DFT results

| Formula | Case | Functional | Remark | Thermochemical threshold energy at 0 K [eV] |
|---|---|---|---|---|
| gas-phase dissociative ionization e⁻ + SiMeEt → SiMe⁺ + C2H5 + 2 e⁻ | - | ωB97M-V//ωB97X-D3(BJ) | not checked against measurements | 9.83 |
| dipolar dissociation (DD) channel e⁻ + C2F3Cl → F⁻ + [CFClCF]⁺ + e⁻ (gas phase) | parent molecule: chlorotrifluoroethylene | ωB97M-V//ωB97X-D3(BJ) | not checked against measurements; a ground state's spin is unsure | 11.76 |
| gas-phase dissociative ionization e⁻ + RhCp(CO)(NMe3) → RhCp(CO) + NMe3⁺ + 2 e⁻ | - | r2SCAN-D4//ωB97X-D3(BJ) | not checked against measurements; a ground state's spin is unsure | 8.97 |
| gas-phase dissociative electron attachment e⁻ + PdCp(NH2) → Pd(NH2)⁻ + Cp | - | B2GP-PLYP-D3(BJ)//ωB97X-D3(BJ) | not checked against measurements | 1.18 |
| gas-phase dissociative electron attachment e⁻ + Si(vinyl)F2 → SiF2 + C2H3⁻ | - | ωB97M-V//ωB97X-D3(BJ) | not checked against measurements | 1.22 |
| dissociative electron ionisation of an isolated GeCl3(NiPr2) molecule into GeCl3⁺, neutral NiPr2 and 2 outgoing electrons | - | PBE0-D3(BJ)//ωB97X-D3(BJ) | not checked against measurements | 11.40 |
| gas-phase electron-impact dissociative ionization GeCl(OH)2 + e⁻ → Cl⁺ + Ge(OH)2 + 2e⁻ | - | CCSD(T)//ωB97X-D3(BJ) | not checked against measurements | 14.68 |
| dissociative electron ionisation of an isolated SiH3(NC4H8) molecule into SiH3⁺, neutral NC4H8 and 2 outgoing electrons | ligand: pyrrolidino | B2GP-PLYP-D3(BJ)//ωB97X-D3(BJ) | not checked against measurements | 11.79 |